Simulation summary

Task: estimate the r2SCAN result for Sr2SnO4 in Cmce.
Answer: density-of-states mass of the electrons 0.40 mₑ, electron mass in the lightest direction 0.37 mₑ, electron mass in the heaviest direction 0.51 mₑ, electrons' distance to the next band at their edge 2.34 eV, density-of-states mass of the holes 8.88 mₑ and hole mass in the lightest direction 4.24 mₑ

Task: estimate the r2SCAN+rVV10 result for NaMn2AuAs2 in I4mm.
Answer: density-of-states mass of the electrons 1.36 mₑ, electron mass in the lightest direction 0.54 mₑ, electron mass in the heaviest direction 2.51 mₑ, electrons' distance to the next band at their edge 1.08 eV, density-of-states mass of the holes 0.71 mₑ and hole mass in the lightest direction 0.30 mₑ

Task: estimate the r2SCAN result for Cu2Ge4SiSe7 in Imm2.
Answer: density-of-states mass of the electrons 0.80 mₑ, electron mass in the lightest direction 0.17 mₑ, electron mass in the heaviest direction 2.33 mₑ, electrons' distance to the next band at their edge 1.30 eV, density-of-states mass of the holes 0.97 mₑ and hole mass in the lightest direction 0.40 mₑ

Q: What does r2SCAN+rVV10 give for Ca5Sb2O2 in P4/mmm?
A: The density-of-states mass of the electrons is 0.33 mₑ, the electron mass in the lightest direction is 0.13 mₑ, the electron mass in the heaviest direction is 0.59 mₑ, the electrons' distance to the next band at their edge is 0.44 eV, the density-of-states mass of the holes is 0.72 mₑ and the hole mass in the lightest direction is 0.24 mₑ.